[MACE-MPA-0 (machine-learned potential)] NbRh₂ [Fd3̄m]: formation enthalpy = -0.21 eV per atom
[GGA-PBEsol] RhPtNi2Ge2 [P4mm]: formation enthalpy = -0.45 eV per atom
[vdW-DF2] Ti₄SiO [P2/m]: formation enthalpy = -0.92 eV per atom
[MACE-MPA-0 (machine-learned potential)] Au₂SbTe [P6̄m2]: formation enthalpy = -0.03 eV per atom
[r²SCAN] LiO [P4₂/mmc]: formation enthalpy = -1.15 eV per atom; vs measured: Li2O2 (P63/mmc): formation enthalpy -151.2 kcal/mol, or -1.639 eV/atom (298 K)
[HSE] In₂SiGeO₆ [P31m]: formation enthalpy = -1.77 eV per atom
[HSE] CdZn₂STe₂ [I4̄m2]: formation enthalpy = -0.65 eV per atom
[SCAN+rVV10] Ta₃In [P4/mmm]: formation enthalpy = -0.01 eV per atom
[r²SCAN+D4] Cd₆S₄SeTe [P3m1]: formation enthalpy = -0.76 eV per atom
[DFT-LDA] NiPd3In8 [Pm-3m]: formation enthalpy = -0.38 eV per atom
[HSE] CaMgZn [I4mm] (remark: doubtful: it relaxed to a cell whose proportions differ from the given one's by over 8%): formation enthalpy = -0.11 eV per atom
[HSE] CaScCu₂Ge₂ [P3̄m1]: formation enthalpy = -0.61 eV per atom
[HSE] Ta3Mo2 [I4/mmm]: formation enthalpy = -0.19 eV per atom
[vdW-DF] LiYAuIn [F4̄3m]: formation enthalpy = -0.59 eV per atom
[BEEF-vdW] NaBaZr2O6 [P4/mmm]: formation enthalpy = -2.91 eV per atom
[r²SCAN] BaMg₂S₃ [P3̄m1]: formation enthalpy = -1.79 eV per atom
[OFR2] Sc₄InN₅ [Immm]: formation enthalpy = -1.71 eV per atom
[r²SCAN+rVV10] ZrHfGeS₆ [P3m1]: formation enthalpy = -1.35 eV per atom
[RPA@r²SCAN] Ta2Pb [I4/mmm]: formation enthalpy = 0.23 eV per atom
[GGA-PBEsol] Ta3Ge5As [C2]: formation enthalpy = -0.30 eV per atom
[HSE] Ni2P [Fm-3m]: formation enthalpy = -0.48 eV per atom; vs measured: Ni2P (P-62m): formation enthalpy -44 kcal/mol, or -0.636 eV/atom (298 K)
[GGA-PBEsol] FrNa4Br5 [Immm]: formation enthalpy = -1.63 eV per atom
[HSE06+D3(BJ)] TiZr₄S₃Se₇ [P3m1]: formation enthalpy = -1.58 eV per atom
[HSE] HgCd₃S₂Te₂ [P3m1]: formation enthalpy = -0.54 eV per atom
[PBEsol+D3] CaGeF₆ [R3̄m]: formation enthalpy = -3.09 eV per atom
[revTPSS] Cd₄SeTe₃ [Cmmm] (remark: doubtful: it includes the strain energy of another functional's geometry): formation enthalpy = -0.30 eV per atom
[r²SCAN+rVV10] VMoSe₂Te₂ [P6̄m2]: formation enthalpy = -0.53 eV per atom
[r²SCAN+rVV10] ScCuSnS₃ [Cmc2₁]: formation enthalpy = -1.21 eV per atom
[DFT-LDA] Pb3Si2C3 [Fmm2] (remark: doubtful: it includes the strain energy of another functional's geometry): formation enthalpy = 0.82 eV per atom
[HSE] FrK₃I₄ [Cmmm]: formation enthalpy = -1.68 eV per atom
[SOGGA] Hg3Zn2Al [Cmmm] (remark: doubtful: it relaxed to a cell whose proportions differ from the given one's by over 8%): formation enthalpy = 0.11 eV per atom
[MS-B86bl] NbAu [P4/nmm]: formation enthalpy = -0.17 eV per atom